First-principles data

Within r2SCAN+rVV10//rev-vdW-DF2, the reaction Cu(iPr-amd)* → Cu(CH3CH(CH3)NC(CH2)NCH(CH3)CH3)* + H* on Al/Cu-terminated η2-CuAl(001) (axes b < c < a) (iPr-amd: N,N'-diisopropylacetamidinate) (remark: the same calculation in rev-vdW-DF2 missed its lab check) is found to have a reaction barrier measured from the adsorbed reactant of 1.24 eV and an energy of the activated complex relative to the reactant in the gas phase of -3.51 eV.